Computed values

Ge2SbGaSe5 (space group P3m1) / DFT-LDA (remark: doubtful: it includes the strain energy of another functional's geometry) / formation energy from the elements -0.25 eV atom⁻¹
MnFeSb (space group P-62m) / revTPSS (remark: doubtful: it includes the strain energy of another functional's geometry) / formation energy from the elements 0.12 eV atom⁻¹
tungsten telluride (WTe2) (space group R3m), ultrathin sheet, 1 layer / rVV10 / formation energy from the elements 0.13 eV atom⁻¹
Hf2ZrSnTi4O16 (space group C2) / SevenNet-0+D3(BJ) (machine-learned potential) (remark: doubtful: it relaxed to a cell whose proportions differ from the given one's by over 8%) / formation energy from the elements -3.10 eV atom⁻¹
hafnium zirconium oxide (HfZr3O8) (space group P1) / GGA-PBE / formation energy from the elements -3.49 eV atom⁻¹
PbGe2 (space group P-6m2) / GGA-PBEsol (remark: doubtful: it includes the strain energy of another functional's geometry) / formation energy from the elements 0.25 eV atom⁻¹
ZrTiSe4 (space group P2/m) / DFT-LDA (remark: doubtful: it includes the strain energy of another functional's geometry) / formation energy from the elements -1.23 eV atom⁻¹
B12GeC2 (space group Cm) / GGA-PBE (remark: doubtful: it includes the strain energy of another functional's geometry) / formation energy from the elements -0.04 eV atom⁻¹
tungsten molybdenum nitride (WMoN2) (space group Pnnm) / GGA-PBE / formation energy from the elements -0.31 eV atom⁻¹
α-cristobalite SiO2 (space group P41212) / GGA-PBEsol / formation energy from the elements -2.88 eV atom⁻¹; vs experiment: formation enthalpy = -909 kJ/mol, or -3.14 eV/atom (α-cristobalite, 298 K)
FeB-type YNi (space group Pnma) / GGA-PBE / formation energy from the elements -0.45 eV atom⁻¹
pretulite (ScPO4) / SevenNet-l3i5 (machine-learned potential) / formation energy from the elements -2.90 eV atom⁻¹
Ti5NbC3N3 (space group Cm) / r²SCAN / formation energy from the elements -1.45 eV atom⁻¹
TaNb3N4 (space group C2) / SevenNet-0 (machine-learned potential) / formation energy from the elements -0.97 eV atom⁻¹
scandium aluminum chloride (ScAlCl6) (space group R-3) / GGA-PBE / formation energy from the elements -1.73 eV atom⁻¹
HfPt2Se3S2Te (space group Cm) / optB88-vdW / formation energy from the elements -0.73 eV atom⁻¹
MgAgAs-type LuNiSb / r²SCAN (remark: doubtful: it includes the strain energy of another functional's geometry) / formation energy from the elements -0.96 eV atom⁻¹
indium aluminum gallium oxide (In2AlGa5O12) (space group P1) / GGA-PBEsol (remark: doubtful: it includes the strain energy of another functional's geometry) / formation energy from the elements -1.94 eV atom⁻¹
Heusler Ru2TiSn (space group Fm-3m) / GGA-PBEsol / formation energy from the elements -0.59 eV atom⁻¹
Ru2Fe4CoNi5 intermetallic (space group I4mm) / r²SCAN (remark: doubtful: it includes the strain energy of another functional's geometry) / formation energy from the elements 0.01 eV atom⁻¹
thortveitite-type In2Ge2O7 (space group C2/m) / TPSS (remark: doubtful: it includes the strain energy of another functional's geometry) / formation energy from the elements -1.68 eV atom⁻¹
aluminum indium antimonide (Al3InSb4) (space group Pm-3m) / GGA-PBEsol / formation energy from the elements 0.05 eV atom⁻¹
Ga2Al2AsSb3 (space group Pm) / GGA-PBE (remark: doubtful: it includes the strain energy of another functional's geometry) / formation energy from the elements -0.21 eV atom⁻¹
GeBi2Te4 (space group R3m), ultrathin sheet, 1 layer / r²SCAN+SOC (remark: doubtful: it includes the strain energy of another functional's geometry) / formation energy from the elements -0.10 eV atom⁻¹